DFT results

[r2SCAN meta-GGA] Cu2LaNaSb2 (P-6m2): calculated band gap = 0.00 eV